DFT results

## orthorhombic copper germanate, Sb atom occupying a Ge lattice site, 25% Sb-doped
r2SCAN+D3(BJ) results
remark: not the ground state; doubtful
lattice constant a: 8.031 Å
change in volume per atom: 2.005 %

## CoNi2 (P-3m1)
GGA-PBEsol results
lattice constant a: 2.452 Å
lattice constant c: 6.021 Å
density: 9.339 g/cm³
mean distance to the nearest neighbour: 2.447 Å
shortest distance between two atoms: 2.447 Å

## Ta5Co (Cmmm, no. 65)
r²SCAN results
lattice constant a: 4.606 Å
lattice constant b: 13.33 Å
lattice constant c: 3.259 Å
density: 15.99 g/cm³
mean distance to the nearest neighbour: 2.711 Å
shortest distance between two atoms: 2.673 Å

## La2ScRh4Si3 (C222), Ag substituting for Rh (site 2 of 3), 1 in 12
r²SCAN results
lattice constant a: 5.910 Å
lattice constant b: 5.895 Å
lattice constant c: 10.62 Å
mean distance from the doped site to its 4 nearest neighbours: 2.555 Å
change in volume per atom: 1.017 %

## YTl2BiS4 (P2/m, no. 10), Pb atom occupying a Bi lattice site, sublattice concentration 1/4
r²SCAN results
lattice constant a: 7.128 Å
lattice constant b: 4.070 Å
lattice constant c: 7.727 Å
mean distance from the doped site to its 6 nearest neighbours: 2.929 Å
change in volume per atom: -0.576 %

## ScBi3S6 (P2_1/m, no. 11)
GGA-PBEsol results
lattice constant a: 11.18 Å
lattice constant b: 3.840 Å
lattice constant c: 11.33 Å
density: 6.083 g/cm³
mean distance to the nearest neighbour: 2.650 Å
β of the conventional cell: 104.1 °

## Ti3Co5 (Cmmm, no. 65)
GGA-PBEsol results
lattice constant a: 6.410 Å
lattice constant b: 7.618 Å
lattice constant c: 3.852 Å

## Mg2ZrTiN4 (P2/m, no. 10), Si atom occupying a N lattice site (next to 3 Mg, 1 Ti and 2 Zr), sublattice concentration 1/16
r²SCAN results
lattice constant a: 5.475 Å
lattice constant b: 3.196 Å
lattice constant c: 5.454 Å
mean distance from the doped site to its 6 nearest neighbours: 2.451 Å
change in volume per atom: 6.212 %

## ScIr2Ga4 (R-3m, no. 166)
r²SCAN results
lattice constant a: 4.319 Å
lattice constant c: 20.82 Å
density: 10.49 g/cm³
mean distance to the nearest neighbour: 2.558 Å
shortest distance between two atoms: 2.517 Å

## Ca2CoTeO6 (P2_1/c, no. 14), Sr atom occupying a Ca lattice site, sublattice concentration 1/8
r²SCAN results
lattice constant a: 5.464 Å
lattice constant b: 5.604 Å
lattice constant c: 9.458 Å
mean distance from the doped site to its 8 nearest neighbours: 2.591 Å
change in volume per atom: 1.056 %

## Ga4NAs2Sb (I-42m, no. 121), C atom occupying a N lattice site, sublattice concentration 1/4
r²SCAN results
lattice constant a: 5.515 Å
lattice constant c: 10.79 Å
mean distance from the doped site to its 4 nearest neighbours: 1.997 Å
change in volume per atom: 0.467 %

## Ti6V2CN3 (Cm, no. 8), Sn atom occupying a Ti lattice site (site 1 of 6), sublattice concentration 1/18
r²SCAN results
lattice constant a: 9.738 Å
lattice constant b: 4.020 Å
lattice constant c: 8.528 Å
mean distance from the doped site to its 3 nearest neighbours: 2.358 Å
change in volume per atom: 1.259 %

## Ta2Ni3 (P4/nmm), Nb substituting for Ta (10-fold site), 1 in 16
r²SCAN results
lattice constant a: 3.144 Å
lattice constant c: 13.61 Å
mean distance from the doped site to its 10 nearest neighbours: 2.588 Å
change in volume per atom: 0.050 %

## Sn5Ge3Si4 (P3m1, no. 156)
r²SCAN results
lattice constant a: 4.203 Å
lattice constant c: 20.97 Å

## CuInSSe (I212121), Zn substituting for Cu, 1 in 8
r²SCAN results
lattice constant a: 5.690 Å
lattice constant b: 5.694 Å
lattice constant c: 11.47 Å
mean distance from the doped site to its 4 nearest neighbours: 2.419 Å
change in volume per atom: 1.715 %

## L21 MnCo2Ge, Fe atom occupying a Co lattice site, sublattice concentration 1/16
GGA-PBEsol results
lattice constant a: 5.649 Å
mean distance from the doped site to its 8 nearest neighbours: 2.439 Å
change in volume per atom: -0.196 %